DFT results

r2SCAN on r2SCAN+rVV10 geometries gives a surface Ga atom (bonded to 5 O; 4.4 Å below the adsorbate-free surface's top heavy atom) beside intact adsorbed AlMe2Cl on amorphous InGaZnO4 bearing 6.9 OH groups per square nanometer (areal coverage of 0.86 per square nanometer) (remark: one small patch, and a learned potential made the glass; the surface is metastable, as it has a lower form; a bond of the surface opens) a Bader atomic charge q(Ga) in the electronic ground state of 1.92 e and a Bader charge on Ga in the core-hole state, including the charge of the hole of 2.30 e.

DFT (r2SCAN) predicts that a zinc interstitial defect (Zn_i) in c-BN has a minimum Zn–N interatomic distance in charge state +2 of 1.74 Å.

DFT (LDA) predicts that wurtzite GaN with Sc on 33.3% of the cation sites ((0001) film at -1% biaxial strain, one quasi-random Ga32Sc16N48 cell, uniform polarization reversal through the layered hexagonal structure) has a spontaneous polarisation along c, taken as half the switched charge of 124.0 μC/cm².

rev-vdW-DF2 gives the reaction Rh(acac)3* + O* → Rh(CH3C(O)CHC(CH2)O)(acac)2* + OH* on Rh(111) (acac: acetylacetonate) (remark: this method missed its lab check; the barrier may be too low, as DFT didn't follow the whole path) an E_act vs. separately adsorbed reactants of 1.03 eV.

transition-state theory with Eckart tunneling on PBE0-D3(BJ)//ωB97X-D3(BJ) gives the gas-phase reaction HfI4 + cyclo[OSiH2OSiH2OSiH2OSiH2] → Hf(OSiH2OSiH2OSiH2OSiH2I)I3 (second reactant: a molecular model of a siloxane ring of four Si; surface modeled: silica) (remark: not checked against measurements; another of the model's groups binds in the highest saddle, which may lie too low) a decadic logarithm of the reaction rate constant in cm³ per molecule per second at 100 °C in the high-pressure limit of -21.9, a decadic logarithm of the reaction rate constant in cm³ per molecule per second at 200 °C in the high-pressure limit of -20.6, a decadic logarithm of the reaction rate constant in cm³ per molecule per second at 300 °C in the high-pressure limit of -19.8 and a decadic logarithm of the reaction rate constant in cm³ per molecule per second at 400 °C in the high-pressure limit of -19.1.

PBEsol on r2SCAN+rVV10 geometries predicts that perovskite SrTiO3 with 7 Sr replaced by Ca in a supercell of 8 formula units (one stress-free SQS supercell, Pm symmetry, a_pc ≤ b_pc ≤ c_pc) (remark: this method missed its lab check) has a high-frequency dielectric constant along a of 6.29, a relative permittivity at optical frequencies for E ∥ b of 6.25 and a high-frequency dielectric constant along c of 6.27.

harmonic transition-state theory on r2SCAN+rVV10//rev-vdW-DF2 predicts that SiH2(CH3)2(a) → SiH2CH3(a) + CH3(a) on the cobalt (0001) surface (remark: the same calculation in rev-vdW-DF2 missed its lab check on barriers; the path may rise further; it probably has a faster way to split; only an estimate, as no saddle converged; further bonds break past the saddle) has a log10 of the forward rate coefficient in s⁻¹ at 200 °C of 11.7, a log10 of the forward rate coefficient in s⁻¹ at 300 °C of 11.7, a log10 of the forward rate coefficient in s⁻¹ at 400 °C of 11.8, a log10 of the reverse rate constant in s⁻¹ at 300 °C, per site at unit coverages of -0.7 and a log10 of the reactive sticking probability at 300 °C of -0.5.

PBE0-D3(BJ)//ωB97X-D3(BJ) predicts that the gas-phase dissociative ionization e⁻ + W(O)H → WH⁺ + O + 2 e⁻ (remark: not checked against measurements) has a 0 K thermochemical limit for the reaction of 15.03 eV.

optB88-vdW//rev-vdW-DF2 gives the reaction SiBrCl* → SiCl* + Br* on Si-terminated TaSi2(10-12) (remark: not checked against measurements) a ΔE_rxn (species adsorbed separately) of -0.71 eV.

LC-ωPBE-D3(BJ)/SMD//B3LYP-D4 predicts that Si–Si bond rupture in aqueous medium with HF2⁻ as the etching species (silicon represented by the cluster Si(OH)3–SiH3) (no further explicit waters, etchant at 1 mol/L, associative path) (remark: this method missed its lab check; with so few waters the separated reactants lie too high, so the etchant seems too reactive) has a relative Gibbs energy of the pre-reactive complex (25 °C, separated reactants as zero) of -0.8 kJ mol⁻¹, a first transition-state free energy referenced to the reactants at infinite separation (silicon–fluorine bond formation, 25 °C) of 34.3 kJ mol⁻¹, a ΔG_IM relative to the sum of the isolated reactants (adduct intermediate, T = 25 °C) of 19.4 kJ mol⁻¹, a ΔG‡ of TS2 for Si–Si scission with 2 H transfers at 25 °C, measured from the separated reactants of 62.5 kJ mol⁻¹ and a G_rel of the product complex (25 °C, reference: infinitely separated reactants) of -88.6 kJ mol⁻¹.

DFT (r2SCAN) gives copper diffusing by the vacancy mechanism in Zr in P6_3/mmc (replacing zirconium, with a zirconium-site vacancy as its partner) a μ(Cu) at the transition state of 0.0 μB, a relaxation volume at the saddle point of -18.3 Å³ and a d_min(Cu-Zr) at the TS of 2.65 Å.

ωB97M(2) with measured sublimation enthalpies predicts that the reaction Ru(C6H6)(chd)(g) → Ru(s) + 5/3 C6H6(g) + C2H4(g) (chd: 1,3-cyclohexadiene) (remark: the same calculation in ωB97M-V missed its lab check) has a reaction enthalpy ΔH at T = 298 K of -0.21 eV.

transition-state theory with Eckart tunneling on ωB97M-V//ωB97X-D3(BJ) gives the gas-phase reaction Ru(chd)(CO)2 + Si(OH)(OSiH3)3 → RuH(OSi(OSiH3)3)(chd)(CO)2 (second reactant: a molecular model of a lone silanol; surface modeled: silica; chd: 1,3-cyclohexadiene) (remark: not checked against measurements; part of the path wasn't followed, so the barrier may be higher) a base-10 logarithm of the high-pressure-limit probability of reaction per collision at 100 °C of -15.9, a base-10 logarithm of the high-pressure-limit probability of reaction per collision at 200 °C of -14.3, a base-10 logarithm of the high-pressure-limit probability of reaction per collision at 300 °C of -13.3 and a base-10 logarithm of the high-pressure-limit probability of reaction per collision at 400 °C of -12.6.

transition-state theory on r2SCAN+rVV10 predicts that the reaction O-H* + Hf(NMe2)4 → O-Hf(NMe2)3* + HNMe2 (Hf(NMe2)4 = tetrakis(dimethylamido)hafnium) at a full inhibitor layer of aniline (bound by aniline + OH* → C6H6N* + H2O; 4.2 per nm²), less one molecule per cell, on native copper oxide modeled as Cu2O(100) with 5.6 bridging OH nm⁻² (lateral cell area 1.43 nm², under 10 Pa of gas) (remark: not checked against measurements; with estimated vibrations) has a log10(net TOF / s⁻¹) at 150 °C, without competing reactions of -13.7, a log10(net TOF / s⁻¹) at 250 °C, without competing reactions of -12.3 and a log10(net TOF / s⁻¹) at 350 °C, without competing reactions of -11.3.

r2SCAN on r2SCAN+rVV10 geometries predicts that one Kr atom in amorphous SiO2 of ordinary density, built by bond switching (at one cell's bottleneck, in a ring of 7 Si and 7 O atoms, centred 2.3 Å from the nearest atom of the undisturbed glass, closest contact Kr to O 2.68 Å) (remark: the same calculation in r2SCAN+rVV10 missed its lab check on average over such films; the glass is a bond-switching model) has an overall permeation barrier along the optimal minimum-energy path (MEP) through the glass, referenced to the isolated gas species of 1.79 eV and a bottleneck energy of the easiest diffusion path through the glass, relative to the most stable site of 1.65 eV.

optB88-vdW//rev-vdW-DF2 predicts that the reaction H2* → 2 H* on Mo/Si-terminated tetragonal MoSi2(110) (remark: the same calculation in rev-vdW-DF2 missed its lab check) has an E_TS − E_IS, with the adsorbed reactant as initial state of 0.32 eV and a saddle-point energy with respect to the gaseous reactant of -0.23 eV.

LAK ΔSCF on r2SCAN geometries predicts that an In atom (with a share of the trapped electrons; neighbours O at 2.12, 2.13, 2.13 and 2.14 Å; nearest metal In at 2.89 Å; 2.88 Å from the defect) at interstitial H (charge -1; as a hydroxyl; nearest metals Zn at 2.4 Å, Zn at 2.4 Å, Ga at 2.5 Å, Zn at 2.6 Å and Ga at 2.8 Å) in amorphous In-Ga-Zn oxide (In:Ga:Zn = 4:2:3) (remark: not checked against measurements; a learned potential made the glass; it may ionize in a larger cell; metals trap two of the electrons, and in HSE06 such forms are almost never as stable as charge +1; without the cell's charged background, about 0.2 eV higher per unit of positive charge) has a ΔBE(In 3d) relative to the In mean in the defect-free film of -0.54 eV.

CCSD(T)//ωB97X-D3(BJ) gives the gas-phase dissociative ionization e⁻ + SiMe(OMe) → Si(OMe) + CH3⁺ + 2 e⁻ (remark: not checked against measurements) a 0 K thermochemical limit for the reaction of 12.95 eV.

RPBE gives a single Mo adatom on uncoated RuO2(110) (unreacted on the surface) (remark: the same calculation in r2SCAN+rVV10 missed its lab check; rests on an intact structure that is metastable against reacting with the surface; the slab's magnetism may be an artefact) an atomic binding energy to the surface, referenced to the atom in vacuum (positive if bound) of 3.75 eV.

DFT (LDA) predicts that Pca2₁ HfO2 with 6.25% Mg on cation sites, compensated by vacancies on 3.12% of O sites ((001)-oriented film at 0% biaxial strain, single Hf30Mg2O62 special quasirandom structure) (remark: not checked against measurements) has a lattice parameter a of 5.156 Å, a lattice parameter b of 4.982 Å and a c-axis lattice constant of 5.014 Å.

ωB97M-V//r2SCAN+rVV10 predicts that the reaction H(g) + Cl* → HCl(g) (abstraction by a radical) at a surface C atom at a step's edge on otherwise hydrogen-covered (0001) face of 4H-SiC with bilayer steps (adjacent C-H group, surface supercell of 2.62 nm²) (remark: r2SCAN+rVV10 missed its lab check on barriers) has an activation energy from the adsorbed state of 0.14 eV, a relative energy of the transition state (zero = separated reactants) of 0.20 eV, an activation energy of the reverse reaction starting from the adsorbed products of 1.64 eV and an overall activation energy, largest rise from any state to a later one, with desorption included of 0.20 eV.

HSE06//r2SCAN+rVV10 gives the removal of one surface atom as GeF4(g) on initially bare Si0.5Ge0.5(100), with buckled dimers (p(2×2)), after adsorbing 3.3 F per nm² (1.23 nm^2 surface supercell) (remark: not checked against measurements; an upper bound; one random arrangement of the alloy) a lowest-energy removal cost among the sites examined, any ligands taken off the surface of 7.66 eV.

hybrid DFT (HSE06) predicts that a tungsten interstitial defect (W_i) in zinc blende BP (remark: a lower state may be missing; unreliable, as a larger cell changes the relaxation energy greatly; this method missed its lab check on levels) has an average phonon energy for electron capture in charge state +1 of 28 meV.

DFT (r2SCAN) predicts that a selenium-on-nitrogen substitution (Se_N) in AlN (net charge +1 e) has an on-site force constant of Se along the softest direction of 18.7 eV/Å², an intermediate principal on-site spring constant k_mid of selenium of 20.0 eV/Å² and a maximum principal value of the onsite force-constant tensor Φ_ii of the selenium atom of 20.0 eV/Å².

ωB97M-V//ωB97X-D3(BJ) gives the gas-phase ion-pair formation e⁻ + RhH(CO)3 → Rh(CO)3⁺ + H⁻ + e⁻ (remark: not checked against measurements) a 0 K thermochemical limit for the reaction of 9.57 eV.

r2SCAN ΔSCF predicts that a complex of a fluorine interstitial defect and a fluorine interstitial defect (F_i–F_i) in monoclinic HfO2 (charge -2, atom: O with 3 Hf at 2.06 to 2.12 Å, 1 F at 2.25 Å and 2 O at 2.46 to 2.67 Å, 2.3 Å from the defect) (remark: such values missed their lab check) has an oxygen 1s core-electron binding energy minus its value at the same site in the defect-free lattice of -0.71 eV, an O 1s BE shift referenced to the mean over O sites in the pristine host of -0.96 eV, an initial-state component of the oxygen 1s XPS chemical shift, referenced to the same crystallographic site in the defect-free host of -0.69 eV and a screening contribution to the O 1s binding-energy shift with respect to the corresponding site in the pristine crystal of -0.02 eV.

r2SCAN-D4//ωB97X-D3(BJ) gives the gas-phase dissociative ionization e⁻ + SeCl(OEt) → Se(OEt)⁺ + Cl + 2 e⁻ (remark: not checked against measurements) a 0 K thermochemical limit for the reaction of 11.14 eV.

ωB97X-D3(BJ) predicts that gaseous AlMe2(dmae) (name: (2-dimethylaminoethoxo)dimethylaluminium) has a smallest ∠(C–Al–O) of 116 deg, a maximum C–Al–O valence angle of 117 deg and a θ(N–Al–O) of 88 deg.

ωB97M-V//ωB97X-D3(BJ) predicts that the gas-phase dissociation SiH2(vinyl)⁻ → SiH2⁻ + C2H3 (remark: not checked against measurements) has a 0 K dissociation energy of 3.48 eV.

DFT (r2SCAN) predicts that a vacancy of Ca next to a vacancy of F in CaF2 in Fm-3m (charge -1, atom: Ca with 8 F at 2.25 to 2.42 Å, 3.8 Å from the defect) has a ground-state q_Bader(Ca) of 1.69 e and a shift in the QTAIM atomic charge of Ca from its value in the defect-free crystal of 0.00 e.

DFT (r2SCAN) predicts that a complex of a fluorine-on-oxygen substitution and a zinc vacancy defect (F_O–v_Zn) in ZnO (ground-state configuration in each charge state) (remark: not checked against measurements) has a relaxation volume in charge state -1 with the Fermi level at the valence band maximum of 1.8 Å³, a defect relaxation volume in charge state -1 at E_F = E_CBM of 0.2 Å³, a slope of defect formation energy vs. (001) biaxial tensile strain, charge state -1, Fermi level at VBM of -27 meV/%, a dE_f/dε for uniaxial stress ∥ [100] (ε > 0 in tension, q = -1, E_F = E_VBM, min. over orientations) of -10 meV/% and a max. dE_f/dε over orientations (uniaxial stress ∥ [100], tensile ε > 0, q = -1, E_F = E_VBM) of -1 meV/%.

r2SCAN+rVV10 gives single Hf atom on free-standing graphene with a six-atom vacancy (one ring removed) whose 6 edge atoms are substituted by O (remark: this method missed its lab check; a lower state that displaces an atom of the sheet isn't counted) a depth of the deepest binding site below the free-atom energy (positive if bound) of 5.56 eV, an energy at the most stable site relative to bulk Hf of 1.13 eV and a ΔE at the most stable site, relative to an adatom on the defect-free sheet of -3.92 eV.